Calculated properties

[HSE06] imiterite Ag2HgS2, (010) facet, thickness t = 11.8 Å: electron affinity = 4.33 eV
[optB88-vdW] TiNbV4 (F-43m), neutral V-on-Ti antisite, 24-atom cell: density of states within about 0.4 eV of the Fermi level = 1.562 states/eV per atom
[rev-vdW-DF2] Y5P4Sb (R-3m), (11-20) surface, 8.0 Å film (remark: doubtful: it includes the strain energy of another functional's geometry): surface energy = 1.54 J/m²
[HSE06] Mo2STe3 (P3m1), neutral O interstitial, 24-atom cell, from the pure elements (remark: doubtful: it includes the strain energy of another functional's geometry): formation energy = 0.82 eV
[HSE06] triclinic Ti4Ru2Ir (P-1): density of states within about 0.4 eV of the Fermi level = 0.499 states/eV per atom
[HSEsol] monoclinic Ag3Rh3Co6Al4 (Cm): density of states within about 0.4 eV of the Fermi level = 0.254 states/eV per atom, spin polarisation near the Fermi level = -9.26 %, largest spin moment on one atom = 2.208 μB
[PBEsol] Mg3La2Pd2 (C2/m), (100) surface, 4.8 Å film: density of states within about 0.2 eV of the Fermi level = 1.035 states/eV per atom
[MACE-MPA-0 (machine-learned potential)] trigonal TiSn2S2Se4 (P-3m1), scandium at the titanium position (ScTi), 1 of 4 replaced (remark: doubtful: it includes the strain energy of another functional's geometry): substitution energy = -0.80 eV
[HSE06] tetragonal SrFeRhAs2 (I-4m2), neutral rhodium antisite on the iron site (RhFe), supercell size: 25 atoms, reference: pure elements (remark: doubtful: it includes the strain energy of another functional's geometry): formation energy = -2.64 eV
[rMS-RPBEl] tetragonal CaCoNiSi2 (I-4m2), (100) facet, thickness t = 5.8 Å (remark: doubtful: it includes the strain energy of another functional's geometry): surface energy = 1.53 J/m²
[r2SCAN] B2 RhAl (Pm-3m), Ru substituting for Al, 12.5% Ru: density of states within about 0.4 eV of the Fermi level = 0.470 states/eV per atom, spin polarisation near the Fermi level = -24.52 %, largest spin moment on one atom = 2.280 μB
[r2SCAN] Na5CuO2Te (P4/mmm), neutral Na vacancy (14-fold site), 36-atom cell: net spin moment of the cell = 1 μB, largest spin moment on one atom = 0.132 μB